DFT results

Within r²SCAN, the (110) surface plane of cubic Pd₂NbAl (Fm-3m, #225) is found to have a specific surface energy of 1.73 J m-2.
orthorhombic BaAu₂SnS₄ (C222₁, #20) was studied in r²SCAN, where its high-frequency dielectric constant equals 6.86.
Within r²SCAN, rhombohedral TlHfTe₂ (R-3m, #166) is found to have a magnetic moment per atom of 0.00 μB per atom.
Within r²SCAN, trigonal FeZrSbO₆ (P312, #149) is found to have a K0 of 206 GPa.
Within r²SCAN+rVV10, monoclinic Pb₃TiO₅ (P2₁, #4) is found to have an elastic shear modulus of 24 GPa and a Young's modulus E of 58 GPa.
Within G₀W₀@r²SCAN, orthorhombic Rb₂GeP₂ (Ibam, #72) is found to have a calculated direct–fundamental quasiparticle gap difference (G₀W₀, electron–hole interaction neglected) of 0.32 eV.
tetragonal Fe₅Pd₄ (I4/mmm, #139) was studied in r²SCAN, where its K0 equals 173 GPa.
Within HSE06, on the structure from r²SCAN, of the electrons alone, at long wavelengths, orthorhombic Gd₃GaS₆ (Cmc2₁, #36) is found to have a birefringence magnitude of 0.058 and an optical index n of 2.395.